First-principles data

Gd3Rh2Cd3 [P-62m, hexagonal] / r2SCAN meta-GGA / Gd-5d N(E_F) per eV per Gd atom: 0.69 / Gd-4f N(E_F) per eV per Gd atom: 0.025 / Rh-4d N(E_F) per eV per Rh atom: 0.28 / Cd-4d N(E_F) per eV per Cd atom: 0.008
VPd2Pt8 [C2/m] / r2SCAN meta-GGA / V-3d N(E_F) per eV per V atom: 1.23 / Pd-4d N(E_F) per eV per Pd atom: 1.00 / Pt-5d N(E_F) per eV per Pt atom: 1.11
BiZr2O2 [I4/mmm, tetragonal] / r2SCAN meta-GGA / Bi-6s N(E_F) per eV per Bi atom: 0.007 / Bi-6p N(E_F) per eV per Bi atom: 0.092 / Zr-4d N(E_F) per eV per Zr atom: 0.64 / O-2p N(E_F) per eV per O atom: 0.039
Pt2Cu [Pnma, orthorhombic] / r2SCAN meta-GGA / Pt-5d N(E_F) per eV per Pt atom: 0.91 / Cu-3d N(E_F) per eV per Cu atom: 0.22
Hf2NbTe2 [I4/mmm, tetragonal] / r²SCAN+rVV10 / Hf-5d N(E_F) per eV per Hf atom: 0.52 / Nb-4d N(E_F) per eV per Nb atom: 0.72 / Te-5s N(E_F) per eV per Te atom: 0.011 / Te-5p N(E_F) per eV per Te atom: 0.13
LaZnIn [P6_3/mmc, hexagonal] / r2SCAN meta-GGA / La-5d N(E_F) per eV per La atom: 0.67 / La-4f N(E_F) per eV per La atom: 0.046 / Zn-3d N(E_F) per eV per Zn atom: 0.008 / In-5s N(E_F) per eV per In atom: 0.006 / In-5p N(E_F) per eV per In atom: 0.26
NaRhBi [P4/nmm] / r2SCAN meta-GGA / Rh-4d N(E_F) per eV per Rh atom: 1.02 / Bi-6s N(E_F) per eV per Bi atom: 0.073 / Bi-6p N(E_F) per eV per Bi atom: 0.80
Ta6FeSn2 [P-62m, hexagonal] / r2SCAN meta-GGA / Ta-5d N(E_F) per eV per Ta atom: 0.70 / Fe-3d N(E_F) per eV per Fe atom: 0.69 / Sn-5s N(E_F) per eV per Sn atom: 0.009 / Sn-5p N(E_F) per eV per Sn atom: 0.055
TiRu4Al3 [I4/mmm, tetragonal] / r2SCAN meta-GGA / Ti-3d N(E_F) per eV per Ti atom: 0.28 / Ru-4d N(E_F) per eV per Ru atom: 1.21 / Al-3p N(E_F) per eV per Al atom: 0.24
Sr2Ag5In4 [Fmmm] / r2SCAN meta-GGA / Sr-4d N(E_F) per eV per Sr atom: 0.45 / Ag-4d N(E_F) per eV per Ag atom: 0.042 / In-5s N(E_F) per eV per In atom: 0.067 / In-5p N(E_F) per eV per In atom: 0.50